Ag2BeS4Si (space group I-42m, tetragonal) was studied in hybrid DFT (HSE06), where its mean atomic volume equals 19.2 Å³ per atom.